Calculated properties

Calculations on AgZrHf (space group I4mm) with r2SCAN yield a calculated density of 10.03 g/cc and a mean NN distance of 2.994 Å.

With PET-OMat-S (machine-learned potential), we obtain for AlIn7N4P4 (space group P3m1) a formation energy per atom of -0.02 eV/atom.

With PBEsol, we obtain for In2ZnGeO6 (space group R3) a formation energy per atom of -1.65 eV/atom.

Calculations on C4H12F4O2S2Ge2 (space group P-1) (under 4.5 GPa pressure) with rVV10 yield a volume of 9.2 Å³/atom.